DFT results

Calculations on one P atom captured by the Si monovacancy in Ni3 Si1 in No. 221 with RPBE on rescaled r2SCAN geometries (remark: not checked against measurements; the small cell strains the interstitial, raising its energy) yield a log10 of the vacancy concentration per host atom required to trap 50% of the P at 100 °C of -69.8, a log10 of the vacancy concentration per host atom required to trap 50% of the P at 400 °C of -38.8 and a log10 of the vacancy concentration per host atom required to trap 50% of the P at 800 °C of -24.4. With PBEsol on rescaled r2SCAN geometries, we obtain for one P atom captured by the Al monovacancy in Al3 Ni2 in No. 164 (energetically most favorable Al site) (remark: not checked against measurements; includes the vacancy's move to another kind of site) a log10 of the vacancy concentration per host atom required to trap 50% of the P at 100 °C of -47.9, a log10 of the vacancy concentration per host atom required to trap 50% of the P at 400 °C of -26.9 and a log10 of the vacancy concentration per host atom required to trap 50% of the P at 800 °C of -17.0. Calculations on one P atom captured by the Co monovacancy in Co1 Si1 in No. 198 with r²SCAN (remark: not checked against measurements) yield a log10 of the vacancy concentration per host atom required to trap 50% of the P at 100 °C of -45.6, a log10 of the vacancy concentration per host atom required to trap 50% of the P at 400 °C of -25.2 and a log10 of the vacancy concentration per host atom required to trap 50% of the P at 800 °C of -15.8. Calculations on one P atom captured by the Ti monovacancy in Al1 N2 Ti1 in No. 141 with r2SCAN+rVV10 on rescaled r2SCAN geometries (remark: not checked against measurements; the small cell strains the interstitial, raising its energy; the lone vacancy reconstructs, with one Al atom moved from its own site to a site of Ti) yield a log10 of the vacancy concentration per host atom required to trap 50% of the P at 100 °C of -50.2, a log10 of the vacancy concentration per host atom required to trap 50% of the P at 400 °C of -28.0 and a log10 of the vacancy concentration per host atom required to trap 50% of the P at 800 °C of -17.7. With PBEsol on rescaled r2SCAN geometries, we obtain for P trapped at a vacancy of Al in Ti2AlC in P63/mmc (remark: not checked against measurements) a log10 of the vacancy concentration per host atom required to trap 50% of the P at 100 °C of -47.2, a log10 of the vacancy concentration per host atom required to trap 50% of the P at 400 °C of -26.6 and a log10 of the vacancy concentration per host atom required to trap 50% of the P at 800 °C of -17.1.